DFT results

crystal & symmetry & system & theory & remark & result \\
\hline
CsMg₂Cd₂As₃ & Pmmm, #47 & - & DFT (PBEsol) & - & mh* (harmonic average over directions) 0.196 m_e; modulus of rigidity (Hill average) 18.71 GPa; polycrystalline Young's modulus (Hill) 46.47 GPa; Hill-averaged Poisson ratio 0.242; polycrystalline longitudinal elastic wave velocity vl 3.337 km s⁻¹ \\
Al₄NP₃ & Amm2, #38 & (001) in-plane biaxial strain of +1.5% & PBE0 & doubtful & calculated bandgap 0.86 eV \\